Calculated properties

| compound | space group | method | E_surf for the lowest-energy termination of the most easily formed face [J m⁻²] |
|---|---|---|---|
| SbTe | P-3m1 | r2SCAN+rVV10 | 0.14 |